Calculations on CoCu₃Al₄ in P4/mmm with r²SCAN yield an a-axis length of 2.897 angstrom, a unit cell dimension c of 11.93 angstrom, a calculated density of 5.928 g cm⁻³ and an average nearest-neighbor distance of 2.514 angstrom.

With PBEsol, we obtain for NbRhCo₄ in F4̄3m (parallel (FM) spin order) an a-axis length of 6.586 angstrom, a calculated density of 10.03 g cm⁻³ and an average nearest-neighbor distance of 2.456 angstrom.

With HSE06+D3, we obtain for C2P2O6S2 in C2/c (at 6 GPa) an a-axis length of 7.719 angstrom, a unit-cell parameter b of 6.973 angstrom, a unit cell dimension c of 11.21 angstrom, a calculated density of 2.717 g cm⁻³ and an average nearest-neighbor distance of 1.453 angstrom.

Calculations on MgSiO3 post-perovskite in Cmcm with HSE06 yield an a-axis length of 2.679 angstrom, a unit-cell parameter b of 9.081 angstrom, a unit cell dimension c of 6.642 angstrom, a calculated density of 4.126 g cm⁻³, an average nearest-neighbor distance of 1.840 angstrom and a smallest first-neighbour distance of silicon of 1.787 angstrom. In experiments on MgSiO3 (enstatite, Pbca), the density is 3.19 g/cm³ (initial density before shock).